Ag2 Ga1 Rb3 S4 (P2₁/c, no. 14)
functional: Slack's formula on r2SCAN+rVV10's elastic constants
phonon thermal conductivity at T = 300 K (Slack model): 0.2 W m⁻¹ K⁻¹

K1 Nb1 O3 (Cc, no. 9)
functional: r2SCAN meta-GGA
calculated smallest direct gap: 3.99 eV

As8 Cl8 F1 Ga8 Ge2 H9 (P3m1, no. 156)
functional: r2SCAN+rVV10
mass per unit volume: 3.58 g cm⁻³
formation energy ΔEcp relative to the most competing phases: 48 meV per atom
cohesive energy (E_coh): 3.06 eV atom⁻¹

Br1 I2 Li2 Rb1 (Pnma, no. 62)
functional: HSE06 hybrid DFT
calculated smallest direct gap: 4.97 eV